SrCaScCuO6 (F-43m)
functional: WC
remark: doubtful: it includes the strain energy of another functional's geometry
Sr2ScCuO6–Ca2ScCuO6 mixing energy (Fm-3m endmembers as reference): 2.840 meV atom⁻¹